Calculated properties

| Crystal | Space group | Case | Method | Plasma energy of the free electrons [eV] |
|---|---|---|---|---|
| cubic Th₃In | #221 | - | r2SCAN, from the optical spectrum | 4.31 |
| tetragonal ScAg₂In₄ | #123 | - | r2SCAN, from the optical spectrum | 5.13 |
| Hf2GeAs3 | P-4m2 | wavelength: 633, thickness: 10 | r2SCAN, from the optical spectrum | 4.17 |
| cubic IrGa₂ | #225 | - | r2SCAN+rVV10, from the optical spectrum | 7.73 |